Formula & Space group & Theory & Result \\
\hline
rhombohedral NiPdF$_{2}$ & R$\bar{3}$m, no. 166 & r2SCAN+U+rVV10 & Im ε$_{inter}$ at ħω = 3 eV 2.3; Im ε$_{inter}$ at ħω = 5 eV 0.98 \\
monoclinic Zn$_{3}$TeSe$_{2}$ & Cc, no. 9 & r2SCAN+rVV10 & K/G 2.20; longitudinal acoustic velocity 4.25 km s⁻¹; transverse sound velocity 2.26 km s⁻¹; Debye velocity 2.53 km s⁻¹; θ$_{D}$ 260 K; minimum phonon thermal conductivity 0.58 W/mK \\
cubic LiMgAuSn & F$\bar{4}$3m, no. 216 & r²SCAN & Im ε$_{inter}$ at ħω = 3 eV 28; Im ε$_{inter}$ at ħω = 5 eV 3.9 \\
tetragonal IrPd$_{4}$Pt$_{4}$ & I4/mmm, no. 139 & r²SCAN & total magnetic moment per atom 0.44 Bohr magnetons per atom \\